Compound	Symmetry	Case	Method	Remark	WF [eV]
Mo2AsS2	P21/m	(010) surface, 4.7 Å film	r2SCAN+rVV10	doubtful	4.46
YScCu2Ga2 (11-20)	P-3m1, No. 164	6.4-Å-thick slab	HSE	-	4.15
WRh2 (010)	Pnma, No. 62	4.3-Å-thick slab	SOGGA	-	4.99
FeCo3Ga2 (101)	P4/mmm, No. 123	10.8-Å-thick slab	HSE	-	4.22
IrCo8 (001)	I4/mmm, No. 139	7.0-Å-thick slab	BEEF-vdW	-	4.87
TaWC2 (11-20)	P-6m2, No. 187	5.9-Å-thick slab	r²SCAN	-	4.39
YAlSi	I41md	(110) surface, 5.7 Å film	LDA	-	4.08
Pt4NiCu4	-	slab model of the (001) surface, about 7 Å thick, orientation given in the ordered crystal's axes, with silver in place of the outermost copper	WC	-	4.92
europium dicarbide (EuC2)	I4/mmm, No. 139	(100) surface plane, 5.7-Å-thick slab	HSE	-	3.26
Ta2VFe	Fm-3m	(110) surface, 10.8 Å film	HISS	-	4.76
Y2Cu2O5 (100)	C2/m, No. 12	11.5-Å-thick slab	LDA	-	5.40
Sc5SnBi4 (001)	I4/m, No. 87	8.9-Å-thick slab	HSE	-	4.58
Pt3Se4Te2	-	Vac(Se)^× center (site 1 of 4) in a sheet, 27-atom supercell	GGA-PBEsol	doubtful	4.75
Ti2MoGe2Si4	-	slab model of the (001) surface, about 13 Å thick, orientation given in the ordered crystal's axes, with platinum in place of the outermost silicon	HSEsol	-	4.85
La4Pd2Ag5 (100)	P2/m, No. 10	7.4-Å-thick slab	HSE	-	3.68
TiMoAl4 (110)	Imma, No. 74	8.2-Å-thick slab	HSE	-	4.32
full-Heusler CrCo2Ge (110)	-	6.0-Å-thick slab	GGA-PBEsol	-	4.70
D019 Ti3Sn (0001)	-	7.0-Å-thick slab	GGA-PBEsol	-	4.30
AlSnS2	I4/mcm	(100) surface, 15.6 Å film	r²SCAN	doubtful	4.45
SrMgAg	-	slab model of the (100) surface, roughly 9 angstroms thick, using the ordered phase's crystallographic axes	HSE12+SOC	-	2.98
YHf5N6 (010)	C2/m, No. 12	14.5-Å-thick slab	HSE	-	3.49
LaY5Al4	P4/mmm	(110) surface, 7.5 Å film	HSE	doubtful: the cell's symmetry or starting geometry may have kept it from a lower structure	3.37
NbRh5In4 (110)	P4/mmm, No. 123	8.6-Å-thick slab	WC	-	4.39
MnNiSn	F-43m	(110) surface, 4.1 Å film	HSE	-	4.18
BaPd2Ag4 (100)	I4/mmm, No. 139	3.5-Å-thick slab	HSE	-	4.51
Ir3Ni (11-20)	P-6m2, No. 187	6.7-Å-thick slab	r²SCAN	-	4.90
PdNiCu4	-	(110) film, about 9 Å thick	GGA-PBEsol	-	4.92
Mg2Zn3Ga4 (110)	Fmmm, No. 69	6.6-Å-thick slab	HSE	doubtful: the cells may differ in a second way, such as a distortion that only some of them made, so their differences needn't come from the stated change	4.10
HfNbTi2C4 (010)	Cm, No. 8	7.8-Å-thick slab	GAM	-	3.75
ScVB4 (11-20)	P6/mmm, No. 191	6.0-Å-thick slab	HSE	-	4.52
AgAl (001)	Fd-3m, No. 227	6.0-Å-thick slab	MS-PBEl	doubtful	4.26
Zr2SSeTe2	Pm	sheet, 3 layers	r2SCAN+D3(BJ)	-	4.97